Relaxed structures from a DFT study of Co on Ga's site at the threading screw (c-type) dislocation in GaN (P63mc)

They can include metastable forms and reference structures, such as a clean host or a free molecule. Learned potentials proposed many of the starting structures, and made any amorphous part.

The defect in the dipole's cell (CoGa335N336, charge -2, net moment 2 μB), relaxed in r2SCAN:
672
Lattice="17.5781 -19.2567 2.5678 20.6375 19.2567 -2.5087 0 0 10.3674" pbc="T T T"
N 15.38 13.3 -1.42
N 16.966 10.532 -1.349
N 23.315 10.558 -1.294
N 24.896 13.326 -1.287
N 20.141 10.548 -1.244
N 18.548 13.31 -1.207
N 21.723 13.321 -1.166
N 20.115 16.083 -0.969
N 23.292 16.091 -0.997
Ga 13.75 8.702 -0.925
Ga 26.529 8.714 -0.862
Ga 15.346 11.46 -0.818
Ga 15.344 5.951 -0.658
Ga 16.942 8.704 -0.687
Ga 23.336 8.72 -0.651
Ga 24.927 11.471 -0.722
Ga 24.938 5.971 -0.643
Ga 20.138 8.715 -0.593
Ga 18.535 11.461 -0.629
Ga 21.732 11.468 -0.596
Ga 16.93 14.22 -0.604
Ga 18.544 5.962 -0.502
Ga 21.74 5.973 -0.495
Ga 20.123 14.215 -0.475
Ga 23.319 14.22 -0.512
N 4.25 3.239 -0.256
Ga 16.955 3.213 -0.32
Ga 20.15 3.223 -0.265
Ga 23.343 3.235 -0.322
Ga 18.505 16.968 -0.278
Ga 21.696 16.966 -0.24
N 32.863 3.256 -0.054
Ga 12.196 0.461 0.025
Ga 15.385 0.467 -0.001
Ga 18.57 0.47 0.014
Ga 21.744 0.482 0.026
Ga 24.892 0.515 0.005
N 7.493 3.228 0.057
N 9.261 0.388 0.236
Ga 2.627 2.287 0.222
Ga 17.009 -2.284 0.33
Ga 34.424 2.265 0.345
Ga 23.389 -2.262 0.384
Ga 5.824 2.285 0.35
Ga 13.825 -2.285 0.489
N 9.05 5.948 0.499
N 31.197 5.976 0.504
Ga 26.569 -2.227 0.598
Co 31.178 2.627 0.722
N 10.618 8.701 0.688
Ga 24.983 -5.013 0.775
N 8.947 -3.147 0.783
N 10.736 3.213 0.808
Ga 32.853 5.004 0.832
N 29.649 8.742 0.763
N 7.43 -5.928 0.93
Ga 12.243 -5.027 0.917
Ga 10.633 -2.247 0.945
Ga 9.047 2.384 0.872
N 29.318 3.301 0.875
Ga 7.39 5.031 0.87
N 12.219 5.943 0.97
N 28.017 6.016 0.975
N 13.791 8.695 1.031
Ga 26.568 -7.781 1.071
N 31.375 -3.159 1.09
Ga 8.984 7.779 1.145
N 26.469 8.751 1.092
N 15.39 11.438 1.135
Ga 10.649 -7.778 1.155
Ga 28.154 -4.991 1.165
N 24.894 11.503 1.233
N 5.813 -3.166 1.318
N 15.369 5.919 1.299
N 24.889 5.961 1.311
N 16.962 8.685 1.267
N 23.309 8.723 1.303
N 18.554 11.46 1.324
N 16.98 14.22 1.349
Ga 29.74 -7.782 1.428
Ga 9.062 -4.989 1.372
N 13.797 3.136 1.441
N 26.421 3.179 1.389
Ga 10.58 5.024 1.389
Ga 29.655 5.062 1.411
N 20.136 8.704 1.36
N 21.725 11.479 1.357
N 23.308 14.253 1.443
Ga 7.479 -7.778 1.514
N 34.517 -3.167 1.476
Ga 29.746 -2.162 1.488
N 18.548 5.932 1.453
N 21.723 5.948 1.459
Ga 12.162 7.788 1.53
N 20.14 14.235 1.478
Ga 31.326 -5.017 1.642
N 16.967 3.165 1.637
N 23.308 3.184 1.636
Ga 28.097 7.823 1.582
Ga 13.755 10.54 1.631
N 7.161 -0.374 1.665
N 28.213 0.366 1.706
N 20.144 3.178 1.691
Ga 26.516 10.573 1.734
N 18.556 16.995 1.674
N 21.717 17.002 1.714
Ga 5.875 -5.035 1.79
N 1.019 -0.409 1.837
N 4.162 -0.392 1.801
N 32.853 -0.344 1.792
Ga 15.345 7.784 1.835
Ga 15.367 13.264 1.811
Ga 7.394 -2.256 1.893
N 36.057 -0.403 1.881
Ga 28.065 2.305 1.922
Ga 13.749 5.028 1.868
Ga 26.522 5.052 1.857
Ga 24.928 7.81 1.872
Ga 16.948 10.529 1.881
Ga 23.331 10.559 1.936
Ga 24.925 13.32 1.942
N 29.521 -0.249 2.032
N 12.249 0.29 1.98
N 15.412 0.395 1.955
N 18.585 0.417 1.97
N 21.769 0.424 1.984
N 24.967 0.414 1.971
Ga 18.543 7.791 1.999
Ga 21.738 7.803 2.013
Ga 20.139 10.546 1.986
Ga 18.54 13.288 2.021
Ga 32.891 -2.255 2.086
Ga 12.228 2.219 2.057
Ga 16.949 5.042 2.102
Ga 23.335 5.057 2.106
Ga 21.73 13.302 2.063
N 18.614 -16.024 2.239
Ga 4.244 -2.281 2.185
N 2.618 2.351 2.179
Ga 20.144 5.05 2.174
Ga 23.318 16.058 2.23
N 15.404 -16.032 2.286
N 17.015 -2.336 2.285
N 20.207 -2.327 2.267
N 23.41 -2.325 2.343
Ga 8.803 0.342 2.309
Ga 15.379 2.288 2.323
Ga 24.921 2.316 2.315
N 5.803 2.378 2.3
N 34.425 2.367 2.312
Ga 20.123 16.045 2.258
N 13.837 -2.36 2.441
Ga 31.302 0.708 2.449
Ga 18.562 2.3 2.406
Ga 21.746 2.308 2.411
N 16.999 -13.289 2.496
N 20.211 -13.285 2.505
N 18.613 -5.07 2.489
N 21.81 -5.065 2.534
N 13.79 -13.271 2.65
N 18.607 -10.549 2.605
N 17.011 -7.81 2.634
N 20.212 -7.808 2.617
N 15.418 -5.079 2.591
N 26.643 -2.346 2.579
Ga 2.591 0.461 2.579
Ga 5.712 0.472 2.582
Ga 34.448 0.462 2.63
Ga 37.637 0.455 2.641
N 23.424 -13.291 2.688
N 15.404 -10.546 2.686
N 21.814 -10.548 2.681
N 25.008 -5.054 2.731
Ga 17.006 -0.453 2.707
Ga 20.185 -0.446 2.711
Ga 23.377 -0.433 2.739
Ga 26.588 -0.428 2.75
N 31.131 2.598 2.724
Ga 17.005 -16.975 2.781
N 13.811 -7.813 2.804
N 23.412 -7.803 2.751
Ga 13.845 -0.459 2.758
N 8.962 2.269 2.828
N 7.42 5.058 2.824
N 32.848 5.128 2.795
N 25.014 -10.554 2.912
N 12.194 -10.533 2.923
N 12.232 -5.089 2.869
N 10.68 -2.421 2.904
N 26.601 -7.802 3.026
Ga 18.618 -3.201 2.984
Ga 21.807 -3.189 3.017
Ga 4.196 3.21 2.97
Ga 15.399 -14.234 3.109
Ga 18.598 -14.225 3.05
Ga 21.788 -14.222 3.142
N 10.608 -7.767 3.112
N 28.203 -5.064 3.122
Ga 15.444 -3.211 3.073
Ga 10.714 -0.535 3.111
N 9.03 7.763 3.103
Ga 17.009 -11.477 3.234
Ga 20.198 -11.468 3.236
Ga 17.028 -5.962 3.209
Ga 20.21 -5.952 3.184
Ga 25.009 -3.165 3.182
Ga 32.847 3.242 3.206
Ga 15.429 -8.722 3.347
Ga 18.612 -8.715 3.257
Ga 21.797 -8.708 3.321
Ga 23.394 -5.942 3.307
N 9.01 -4.99 3.333
Ga 7.373 3.177 3.269
Ga 13.823 -11.472 3.391
Ga 23.382 -11.469 3.398
N 29.785 -7.802 3.385
Ga 13.853 -5.977 3.392
Ga 12.302 -3.241 3.372
N 29.932 -2.461 3.436
N 10.626 4.969 3.351
N 29.604 5.112 3.359
Ga 24.975 -8.711 3.531
N 7.431 -7.749 3.471
N 12.203 7.749 3.489
N 28.054 7.822 3.54
Ga 12.236 -8.71 3.582
Ga 26.563 -5.947 3.591
N 31.416 -5.088 3.592
N 13.791 10.523 3.588
Ga 10.643 -11.476 3.702
Ga 10.654 -5.936 3.737
N 5.844 -4.979 3.749
Ga 28.205 -3.219 3.674
Ga 8.977 5.924 3.723
Ga 31.286 5.957 3.732
N 26.483 10.575 3.69
N 13.795 4.984 3.826
N 26.46 5.047 3.818
N 15.376 7.76 3.791
N 24.893 7.805 3.828
N 16.968 10.528 3.834
N 15.384 13.29 3.762
Ga 9.062 -8.696 3.921
Ga 28.151 -8.711 3.857
N 7.43 -2.172 3.852
N 27.926 2.247 3.859
Ga 29.611 3.248 3.892
Ga 10.572 8.7 3.916
N 20.142 10.545 3.939
N 23.313 10.561 3.89
N 24.895 13.331 3.897
Ga 29.752 -5.96 4.006
Ga 9.078 -3.167 3.988
N 33 -2.268 4.029
N 12.241 2.177 4.001
Ga 10.563 3.137 4.001
N 18.553 7.776 3.952
N 21.725 7.792 3.966
Ga 29.701 8.721 3.989
N 18.555 13.299 3.974
N 21.725 13.319 4.017
N 4.256 -2.233 4.141
Ga 29.774 -0.641 4.06
N 16.965 5.01 4.056
N 20.138 5.025 4.128
N 23.303 5.038 4.061
Ga 7.476 -5.931 4.157
Ga 12.153 5.932 4.197
Ga 28.1 5.993 4.221
N 20.124 16.076 4.214
N 23.294 16.092 4.187
Ga 31.396 -3.289 4.338
N 15.381 2.247 4.277
N 24.863 2.282 4.268
Ga 13.75 8.7 4.259
Ga 26.517 8.735 4.325
N 18.555 2.264 4.361
N 21.721 2.274 4.365
Ga 15.347 11.453 4.366
Ga 5.893 -3.177 4.543
N 2.648 0.501 4.531
N 5.85 0.534 4.515
N 31.348 0.46 4.485
Ga 15.344 5.95 4.526
Ga 24.926 5.982 4.538
Ga 16.942 8.702 4.497
Ga 23.331 8.724 4.533
Ga 24.923 11.478 4.463
N 34.517 0.495 4.579
N 37.681 0.493 4.595
Ga 26.505 3.249 4.628
Ga 20.137 8.714 4.591
Ga 18.538 11.455 4.555
Ga 21.731 11.467 4.588
Ga 16.939 14.201 4.58
N 17.003 -16.914 4.739
Ga 34.523 -3.224 4.697
N 13.776 -0.508 4.715
N 16.976 -0.49 4.662
N 20.156 -0.483 4.665
N 23.312 -0.482 4.691
N 26.398 -0.496 4.708
Ga 13.742 3.2 4.663
Ga 18.542 5.962 4.682
Ga 21.736 5.974 4.689
Ga 20.126 14.21 4.708
Ga 23.319 14.222 4.672
N 18.599 -3.226 4.939
Ga 7.504 -0.406 4.904
Ga 28.019 0.509 4.919
N 4.252 3.239 4.927
Ga 16.953 3.213 4.864
Ga 20.144 3.223 4.92
Ga 23.323 3.24 4.868
Ga 18.514 16.953 4.907
Ga 21.699 16.964 4.944
N 18.604 -14.174 5.005
N 15.393 -3.23 5.03
N 21.803 -3.224 4.974
Ga 4.254 -0.45 5.035
Ga 32.891 -0.486 4.974
N 15.404 -14.171 5.066
N 21.8 -14.168 5.096
N 20.212 -5.964 5.138
N 25.011 -3.223 5.143
Ga 1.051 -0.46 5.065
Ga 36.079 -0.469 5.107
N 10.464 -0.405 5.091
N 32.857 3.245 5.15
N 17.007 -11.439 5.188
N 20.208 -11.439 5.19
N 18.61 -8.703 5.211
N 17.007 -5.964 5.163
Ga 12.196 0.461 5.208
Ga 15.385 0.467 5.182
Ga 18.57 0.47 5.198
Ga 21.742 0.481 5.21
Ga 24.89 0.51 5.189
N 7.495 3.228 5.241
N 13.808 -11.425 5.346
N 15.407 -8.698 5.301
N 21.814 -8.706 5.275
N 13.797 -5.959 5.348
N 23.417 -5.967 5.264
N 12.168 -3.204 5.335
N 23.409 -11.452 5.353
N 9.262 0.389 5.42
Ga 2.63 2.287 5.406
Ga 15.396 -16.058 5.506
Ga 18.591 -16.052 5.465
N 12.199 -8.693 5.538
N 25.013 -8.723 5.488
N 26.614 -5.968 5.549
Ga 17.009 -2.284 5.514
Ga 20.198 -2.278 5.495
Ga 5.825 2.285 5.534
Ga 34.467 2.267 5.529
N 28.236 -3.193 5.629
Ga 23.387 -2.263 5.568
Ga 17.003 -13.306 5.723
Ga 20.188 -13.299 5.733
N 10.605 -11.443 5.661
N 10.591 -5.931 5.697
Ga 18.612 -5.034 5.719
Ga 13.826 -2.284 5.673
Ga 31.295 2.22 5.735
N 9.05 5.946 5.683
N 31.233 5.964 5.692
Ga 18.604 -10.547 5.834
N 28.197 -8.732 5.815
Ga 20.204 -7.788 5.847
Ga 15.427 -5.039 5.821
Ga 21.8 -5.028 5.763
Ga 26.567 -2.236 5.783
N 29.588 3.204 5.841
Ga 13.827 -13.293 5.875
Ga 23.373 -13.304 5.913
Ga 15.423 -10.545 5.917
Ga 21.79 -10.545 5.91
N 9.018 -8.69 5.878
Ga 17.019 -7.791 5.865
N 10.617 8.698 5.872
N 29.658 8.73 5.946
Ga 13.832 -7.792 6.034
Ga 23.39 -7.786 5.98
N 29.792 -5.961 5.963
Ga 24.982 -5.016 5.959
N 8.948 -3.145 5.967
N 10.737 3.212 5.992
Ga 32.875 5.007 6.038
Ga 24.976 -10.555 6.139
Ga 12.236 -10.543 6.15
N 7.429 -5.922 6.114
Ga 12.244 -5.024 6.101
Ga 10.634 -2.245 6.128
Ga 9.048 2.384 6.056
Ga 7.391 5.03 6.054
N 12.22 5.941 6.154
N 28.076 5.959 6.174
N 13.791 8.692 6.215
Ga 10.65 -7.771 6.339
Ga 26.566 -7.785 6.253
Ga 28.149 -5.006 6.346
N 31.392 -3.182 6.267
Ga 8.984 7.777 6.328
N 26.488 8.729 6.28
N 15.393 11.43 6.32
N 24.901 11.494 6.419
N 5.814 -3.164 6.502
N 15.371 5.917 6.483
N 24.911 5.948 6.494
N 16.965 8.681 6.451
N 20.141 8.7 6.545
N 23.317 8.716 6.487
N 18.559 11.452 6.509
N 21.729 11.475 6.542
N 16.989 14.2 6.533
Ga 29.74 -7.787 6.613
Ga 9.063 -4.986 6.556
N 34.542 -3.198 6.649
N 13.799 3.135 6.625
N 26.526 3.16 6.582
Ga 10.581 5.023 6.573
Ga 29.726 4.974 6.556
N 18.552 5.929 6.637
N 21.733 5.943 6.644
N 23.312 14.25 6.627
Ga 7.477 -7.771 6.698
Ga 29.725 -2.229 6.652
Ga 12.162 7.786 6.714
N 20.143 14.231 6.662
Ga 31.331 -5.03 6.833
N 7.163 -0.373 6.849
N 16.971 3.164 6.822
N 23.34 3.179 6.823
Ga 28.121 7.79 6.768
Ga 13.756 10.537 6.815
N 32.923 -0.426 6.927
N 28.236 0.358 6.879
N 20.155 3.177 6.876
Ga 26.524 10.559 6.918
N 18.555 16.987 6.861
N 21.717 17 6.898
Ga 5.875 -5.032 6.974
N 1.028 -0.411 7.021
N 4.165 -0.391 6.985
Ga 26.547 5.039 7.047
Ga 15.347 7.782 7.019
Ga 15.37 13.256 6.994
Ga 7.395 -2.255 7.077
N 36.08 -0.421 7.065
N 15.413 0.394 7.139
Ga 28.219 2.304 7.084
Ga 13.751 5.027 7.052
Ga 24.937 7.8 7.057
Ga 16.951 10.525 7.065
Ga 23.336 10.554 7.12
Ga 24.928 13.315 7.125
N 29.513 -0.328 7.18
N 12.25 0.289 7.164
N 18.588 0.418 7.154
N 21.775 0.424 7.167
N 24.978 0.41 7.15
Ga 12.229 2.218 7.241
Ga 18.546 7.788 7.183
Ga 21.743 7.799 7.197
Ga 20.143 10.541 7.17
Ga 18.546 13.279 7.206
Ga 21.733 13.299 7.247
Ga 32.921 -2.308 7.267
Ga 16.951 5.041 7.286
Ga 23.349 5.054 7.293
N 18.619 -16.021 7.421
Ga 4.245 -2.28 7.369
N 2.624 2.351 7.362
Ga 20.151 5.049 7.358
Ga 20.124 16.043 7.442
Ga 23.318 16.056 7.414
N 15.417 -16.02 7.461
N 17.016 -2.336 7.469
N 20.207 -2.326 7.451
N 23.409 -2.324 7.527
Ga 8.805 0.343 7.493
Ga 15.382 2.288 7.506
Ga 24.97 2.311 7.492
N 34.48 2.332 7.48
N 5.806 2.378 7.484
N 13.837 -2.361 7.624
Ga 18.568 2.299 7.59
Ga 21.764 2.307 7.596
N 17.005 -13.286 7.679
N 20.213 -13.285 7.689
N 18.612 -5.07 7.673
N 21.809 -5.064 7.718
N 31.338 2.32 7.664
N 13.797 -13.281 7.834
N 18.609 -10.548 7.788
N 17.011 -7.811 7.818
N 20.211 -7.807 7.801
N 15.418 -5.079 7.775
N 26.642 -2.348 7.762
Ga 34.47 0.433 7.808
Ga 2.596 0.461 7.763
Ga 5.714 0.472 7.766
Ga 31.392 0.465 7.768
Ga 37.647 0.451 7.825
N 23.424 -13.292 7.871
N 15.405 -10.548 7.871
N 21.814 -10.548 7.865
N 23.41 -7.804 7.935
N 25.005 -5.056 7.914
Ga 13.846 -0.46 7.942
Ga 17.008 -0.453 7.891
Ga 20.189 -0.444 7.895
Ga 23.385 -0.43 7.923
Ga 26.604 -0.425 7.936
Ga 17.014 -16.973 7.964
N 13.812 -7.814 7.988
N 8.964 2.27 8.012
N 7.421 5.058 8.007
N 32.842 5.07 7.985
N 25.013 -10.558 8.095
N 12.198 -10.536 8.107
N 12.232 -5.09 8.053
N 10.68 -2.422 8.088
Ga 18.602 -14.224 8.235
N 26.595 -7.814 8.209
Ga 18.618 -3.201 8.167
Ga 21.807 -3.188 8.201
Ga 4.199 3.21 8.154
Ga 15.412 -14.232 8.298
Ga 21.789 -14.223 8.326
N 10.61 -7.77 8.297
N 28.185 -5.096 8.303
Ga 15.444 -3.211 8.257
Ga 10.715 -0.536 8.295
N 9.03 7.764 8.287
Ga 17.012 -11.475 8.419
Ga 20.198 -11.468 8.42
Ga 18.612 -8.715 8.441
Ga 17.028 -5.962 8.393
Ga 20.209 -5.952 8.368
Ga 25.006 -3.165 8.365
Ga 32.862 3.155 8.381
Ga 15.429 -8.724 8.531
Ga 21.796 -8.708 8.504
Ga 23.391 -5.942 8.491
N 9.011 -4.992 8.517
Ga 7.375 3.178 8.453
N 10.626 4.97 8.535
N 29.634 4.96 8.525
Ga 13.825 -11.477 8.576
Ga 23.381 -11.471 8.582
N 29.784 -7.809 8.569
Ga 13.853 -5.978 8.576
Ga 12.302 -3.242 8.556
N 29.899 -2.575 8.572
Ga 24.971 -8.716 8.716
N 7.434 -7.755 8.655
N 12.204 7.75 8.673
N 28.072 7.78 8.722
Ga 12.237 -8.713 8.767
Ga 26.55 -5.963 8.777
N 31.419 -5.108 8.781
N 13.791 10.526 8.772
Ga 10.65 -11.485 8.891
Ga 10.655 -5.939 8.922
N 5.846 -4.982 8.933
Ga 28.175 -3.259 8.861
Ga 8.977 5.925 8.907
Ga 31.274 5.906 8.91
N 26.489 10.559 8.873
Ga 28.149 -8.715 9.041
N 7.43 -2.173 9.036
N 28.019 2.227 9.036
N 13.795 4.985 9.01
N 26.469 5.024 8.999
N 15.377 7.762 8.975
N 24.899 7.794 9.011
Ga 9.064 -8.704 9.104
N 18.554 7.777 9.136
Ga 10.572 8.702 9.099
Ga 29.749 -5.967 9.188
Ga 9.078 -3.169 9.172
N 33.012 -2.319 9.209
Ga 29.707 -0.776 9.207
N 12.241 2.177 9.186
Ga 10.563 3.138 9.184
N 16.966 5.011 9.24
N 23.309 5.035 9.245
N 21.727 7.791 9.15
Ga 29.703 8.704 9.174
Ga 7.477 -5.936 9.341
N 4.256 -2.234 9.324
Ga 29.738 3.129 9.315
N 20.141 5.026 9.311
N 24.889 2.278 9.439
Ga 12.153 5.933 9.38
Ga 28.13 5.933 9.39
Ga 31.39 -3.296 9.517
N 15.382 2.247 9.46
N 18.559 2.265 9.544
N 21.731 2.274 9.548
N 31.277 0.178 9.623
Ga 5.893 -3.179 9.727
N 2.645 0.5 9.716
N 5.848 0.533 9.699
N 16.976 -0.49 9.846
N 20.157 -0.482 9.849
N 34.489 0.477 9.765
N 37.672 0.489 9.779
Ga 13.743 3.2 9.847
Ga 26.557 3.226 9.801
N 17.019 -16.918 9.921
Ga 34.527 -3.243 9.884
N 13.776 -0.508 9.899
N 23.313 -0.48 9.875
N 26.396 -0.489 9.895
N 18.599 -3.226 10.123
Ga 7.502 -0.407 10.088
Ga 28.048 0.481 10.106
N 18.605 -14.174 10.189
N 15.393 -3.232 10.214
N 21.804 -3.223 10.158
Ga 1.046 -0.461 10.249
Ga 4.252 -0.451 10.218
Ga 32.87 -0.507 10.184
N 15.405 -14.181 10.254
N 21.801 -14.168 10.28
N 17.006 -5.967 10.347
N 20.212 -5.964 10.322
N 25.014 -3.221 10.326
Ga 36.065 -0.47 10.289
N 10.463 -0.406 10.275
N 17.006 -11.442 10.373
N 20.208 -11.439 10.374
N 18.61 -8.704 10.395
N 23.418 -5.966 10.448
N 23.409 -11.451 10.537
N 13.802 -11.444 10.53
N 15.404 -8.705 10.485
N 21.814 -8.706 10.459
N 13.796 -5.964 10.533
N 12.167 -3.206 10.519
Ga 15.412 -16.07 10.696
Ga 18.598 -16.053 10.65
N 12.197 -8.706 10.723
N 25.014 -8.721 10.673
N 26.617 -5.963 10.737
Ga 20.198 -2.278 10.679
N 10.602 -11.477 10.847
N 28.244 -3.175 10.825
Ga 17.002 -13.308 10.908
Ga 20.188 -13.298 10.918
N 10.591 -5.936 10.881
Ga 18.612 -5.035 10.902
Ga 21.8 -5.028 10.946
Ga 18.603 -10.548 11.019
N 28.197 -8.73 10.999
Ga 17.016 -7.794 11.048
Ga 20.203 -7.788 11.03
Ga 15.426 -5.041 11.005
Ga 13.814 -13.318 11.063
Ga 23.373 -13.303 11.098
Ga 15.417 -10.554 11.1
Ga 21.79 -10.544 11.094
N 9.019 -8.704 11.061
N 29.791 -5.956 11.147
Ga 13.829 -7.798 11.218
Ga 23.39 -7.785 11.164
Ga 12.231 -10.561 11.334
Ga 24.977 -10.554 11.323
